AlTi$_4$SiN$_2$ (P$\bar{6}$m2) was studied in r2SCAN+D3(BJ), where its D(E) averaged from about 0.2 eV below to about 0.2 eV above E$_F$ equals 0.430 states/eV per atom.
Within r2SCAN, FeNi2InC (P4/mmm) (remark: not the ground state) is found to have an a-axis length of 3.854 angstrom and a cell parameter along the c axis of 3.892 angstrom.
A Cd dopant on an In site (site 2 of 2) in thallium indium iodide TlIn$_4$I$_5$ (C2/m) (substituted fraction x = 1/12) was studied in r2SCAN, where its substitutional energy equals 0.86 eV.
Within PBEsol, intermetallic ScHfRhCo (110) (F$\bar{4}$3m) (4.5 Å thick layer) is found to have a calculated VBM–CBM gap of 0.00 eV.
intermetallic ScCu$_4$In (F$\bar{4}$3m) was studied in r2SCAN+rVV10 (remark: doubtful), where its D(E) averaged from about 0.4 eV below to about 0.4 eV above E$_F$ equals 0.195 states/eV per atom.
Within BEEF-vdW, the (010) surface of PbSn5Se6 (C2/m) (12.7 Å film) is found to have an ionization energy of 4.82 eV.
KSnFI2 (P21/m) was studied in rVV10, where its calculated VBM–CBM gap equals 2.38 eV.
Within r2SCAN, neutral Ge on the Pt site (site 2 of 2) in barium platinum tin germanide Ba$_2$Pt$_6$SnGe (C2/m) (simulation box of 30 atoms) is found to have a D(E) averaged from about 0.4 eV below to about 0.4 eV above E$_F$ of 0.376 states/eV per atom.
A Pd dopant on a Cu site (next to 6 Co and 6 Cu) in intermetallic Co$_3$Cu$_5$ (R$\bar{3}$m) (5% Pd substitution) was studied in PBEsol, where its a-axis length equals 2.486 angstrom, its cell parameter along the c axis equals 49.83 angstrom, its average distance from the dopant site to its 12 nearest neighbors equals 2.524 angstrom and its relative change in volume per atom equals 1.170 %.
A neutral interstitial C atom in intermetallic RhPd$_3$ (Pm$\bar{3}$m) (in the palladium-rich limit, using a cell of 32 atoms) was studied in LDA (remark: doubtful: it includes the strain energy of another functional's geometry), where its energy of formation equals 0.07 eV.
Within LDA, intermetallic CePdGa$_6$ (P4/mmm) is found to have a D(E) averaged from about 0.4 eV below to about 0.4 eV above E$_F$ of 1.522 states/eV per atom.
Within PBEsol, Pd3Au4 (Immm) is found to have a θ$_D$^el of 227.4 K.
The (100) surface of indium gallium nitride In$_4$GaN$_5$ (Imm2) (3.4 Å thick layer) was studied in HSEsol, where its electron affinity equals 3.80 eV.
Within PBEsol, the (11$\bar{2}$0) surface of cesium indium bismuth hydride CsInBiH (P3m1) (7.1 Å thick layer) is found to have an ionization energy of 3.62 eV.
Within r2SCAN, the (100) surface of hafnium copper silicide HfCu$_2$Si$_2$ (I4/mmm) (7.4 Å thick layer) is found to have a mean nearest-neighbour (NN) spacing of 2.399 angstrom, a height difference between the highest and lowest nuclei in the film of 5.936 angstrom and a shortest interatomic distance of 2.296 angstrom.
AlB5N6 (P-62m) was studied in r2SCAN+rVV10, where its atomic volume equals 9.5 Å^3/atom.